Computed values

When the Ta–Mg complex (Ta_Hf–Mg_Hf) in m-HfO2 (charge -2, spin 1/2, about C1 symmetry, nucleus: Ta with 7 O at 1.98 to 2.25 Å, part of the defect and with the most spin) is calculated with HSE06 (remark: transition-metal guests' couplings missed their lab check; much of the isotropic part may be the PAW potential's error; the PAW potential made test molecules' isotropic parts too large; the orbital term is left out, and may be large; the isotropic part lacks core polarization; in a test radical the isotropic part was over 25% off the all-electron value), the principal ¹⁸¹Ta HFCC (lowest in magnitude) is -325 MHz, the intermediate-magnitude principal value of the ¹⁸¹Ta hyperfine coupling tensor is -430 MHz and the ¹⁸¹Ta hyperfine tensor principal value of largest magnitude is -586 MHz.